Simulation summary

With HSEsol, we obtain for cobalt nickel platinum silicide (CoNiPtSi3) in Pm a calculated band gap of 0.00 eV. With HSEsol, we obtain for a (010) thin film of Al2Si2O7 (about 12 Å thick (on the ordered crystal's own axes), with Ga for the outermost Al) a calculated band gap of 5.77 eV. Calculations on cotunnite-type ZrO2 in Pnma with DFT-HSE06 yield a calculated band gap of 4.41 eV. As measured, ZrO2 (phase not stated) has a band gap of 5.8 eV (indirect). With DFT-r2SCAN, we obtain for copper silver vanadium oxide (CuAgV2O6) in Immm a calculated band gap of 0.00 eV. With DFT-PBEsol, we obtain for a (110)-oriented surface of MgSc2Hf intermetallic in P4/mmm (6.8 Å film) a calculated band gap of 0.00 eV. Calculations on a (001)-oriented surface of Co4Ni5 intermetallic in I4/mmm (5.2 Å film) with DFT-HSE06 yield a calculated band gap of 0.00 eV. Calculations on the (001) surface of Y6Rh5Ga in Immm (14.5 Å film) with r2SCAN+rVV10 yield a calculated band gap of 0.00 eV. Calculations on a (110) thin film of Co2PtAl3 intermetallic (about 8 Å thick (on the ordered crystal's own axes), with Ga for the outermost Al) with PBEsol+DMFT yield a calculated band gap of 0.00 eV. With DFT-HSE06, we obtain for hafnium nickel aluminum antimonide (Hf2Ni2AlSb) in I-42d a calculated band gap of 0.66 eV. With DFT-HSE06, we obtain for the (110) surface of Ba4Sr3Ca2 in C2/m (12.5 Å film) a calculated band gap of 0.00 eV. Calculations on a (110)-oriented surface of MgPt2Al intermetallic in P4/mmm (10.2 Å film) with DFT-HSE06 yield a calculated band gap of 0.00 eV. Calculations on a (11-20)-oriented surface of CoAuAgSn2 intermetallic in P3m1 (8.7 Å film) with HSE03 yield a calculated band gap of 0.00 eV.